crystal & space group & method & result \\
\hline
RuRhTe4 & P21/c & HSEsol & average DOS within approximately ±0.4 eV of the Fermi level 0.456 states/eV per atom \\
intermetallic Ti2CoCu3Al2 & Pm, No. 6 & PBEsol & average DOS within approximately ±0.4 eV of the Fermi level 0.691 states/eV per atom; G_Hill 50.46 GPa; E_VRH 135.6 GPa; Poisson's ratio νH in the Hill approximation 0.343 \\